First-principles data

SiO2 [C2/c], -0.75% biaxial strain in the (001) plane; hybrid DFT (HSE06); calculated band gap Eg: 7.4 eV [measured: unstrained SiO2 (phase not stated): band gap 9.0 eV (indirect)]
rhombohedral InGaPAs [R3m, #160]; HSEsol; calculated band gap Eg: 0.6 eV
tetragonal Sb2Sr2CaFe2O8 [I4/mmm, #139]; optB86b-vdW+U; calculated band gap Eg: 0.0 eV
monoclinic Hg2CrO4 [C2/c, #15], on the lattice of Hg2MoO4; rev-vdW-DF2; calculated band gap Eg: 0.6 eV
monoclinic ordered NiGe0.125Si0.875 [Pm, #6], +3% biaxial strain in the (100) plane, other dimensions held; DFT (r2SCAN); calculated band gap Eg: 0.0 eV
corundum-type Mg4Ta2O9; hybrid DFT (HSE06); calculated band gap Eg: 5.9 eV
tetragonal PbAl2ZrO6 [P4/mmm, #123]; HSE06@PBE; calculated band gap Eg: 3.2 eV
trigonal WMo3S4Se4 [P3m1, #156], +5.4% shear strain between [11-20] and [1-100]; DFT (LDA); calculated band gap Eg: 0.3 eV